{"formula": "monoclinic HfO2", "case": "Ni_Hf, charge +2, spin 1, about C1 symmetry, nucleus: O with 3 Hf at 2.14 to 2.20 Å, 2.58 Å from the atom with the most spin", "xc": "HSE06", "remark": "a lower, rearranged state exists", "Fermi contact hyperfine coupling a_iso of ¹⁷O [MHz]": -25.2, "¹⁷O anisotropic hfi parameter (A∥ − a)/2 [MHz]": -60.3, "nuclear quadrupole coupling constant of ¹⁷O [MHz]": -12.7, "η_EFG": 0.03, "atomic spin population (Voronoi partitioning) [electrons]": 0.771, "Ns↑ − Ns↓ in the atom's PAW sphere [electrons]": 0.012}
{"formula": "quartz (SiO2)", "sg": "P3221", "case": "N_O–As_Si, charge +1, spin 1/2, about C1 symmetry, nucleus: O with 1 Si at 1.67 Å and 1 As at 1.68 Å, 2.75 Å from the atom with the most spin", "xc": "r2SCAN on HSE06 geometries", "remark": "in a test radical the isotropic part was over 25% off the all-electron value", "Fermi contact hyperfine coupling a_iso of ¹⁷O [MHz]": -10.9, "¹⁷O anisotropic hfi parameter (A∥ − a)/2 [MHz]": -5.87}